{"compound": "Ba2PdS", "space_group": "R-3m, no. 166", "method": "PBEsol", "energy of formation [eV/atom]": -1.17}
{"compound": "NbMo8", "space_group": "I4/mmm", "system": "+0.5% biaxial strain in the (001) plane", "method": "r2SCAN", "volume [Å³/atom]": 16.0}
{"compound": "HfCrRuAl", "space_group": "F-43m, no. 216", "system": "spins tetrahedral", "method": "r2SCAN", "largest spin moment on one atom [μB]": 2.841, "energy relative to the parallel start [meV per Cr atom]": 200.2}
{"compound": "FeMoSe4Cl", "space_group": "P4/nmm, no. 129", "method": "vdW-DF-C09", "net moment [μB/atom]": 0.00}